* gas-phase electron-impact dissociative ionization InH2I + e⁻ → I⁺ + InH2 + 2e⁻: CCSD(T)//ωB97X-D3(BJ) (remark: not checked against measurements) thermodynamic threshold energy at 0 K 13.28 eV
* clean Ru(0001), reaction SiH3(NiPr2) → SiH3* + NiPr2* (SiH3(NiPr2) = (diisopropylamino)silane) at a full inhibitor layer of butanethiol (bound by BuSH → C4H9S* + ½ H2; 5.7 per nm²), 1.57 nm² cell, gas at 10 Pa: transition-state theory on optB88-vdW//r2SCAN+rVV10 (remark: not checked against measurements; from a constrained structure, not a true saddle; the final products' energy is unknown; the inhibitors move aside, over an unknown barrier; with estimated vibrations) log10 of net reaction events per site per second at 150 °C, disregarding competing reactions -63.5, log10 of net reaction events per site per second at 250 °C, disregarding competing reactions -51.6, log10 of net reaction events per site per second at 350 °C, disregarding competing reactions -43.4
* clean strained-Si (001) surface (2×1, −3.0% in-plane strain), reaction P (second layer) + Si (top layer) → P (top layer) + Si (second layer) (direct exchange between the top two layers; the two bonded atoms swap places directly, with no adatom or vacancy to help), 2.22 nm² cell: rev-vdW-DF2//r2SCAN+rVV10 (remark: not checked against measurements) Ea 1.10 eV, backward reaction barrier 1.67 eV
* N2OSi2 [No. 36], pair made of an O vacancy and a N-on-O antisite, charge 0, spin 1/2, about Cs symmetry, nucleus: Si with 1 O at 1.62 Å and 3 N at 1.72 to 1.73 Å, 3.85 Å from the atom with the most spin, mean of 2 alike: HSE spin density integrated over the atom's Voronoi cell 0.000 electrons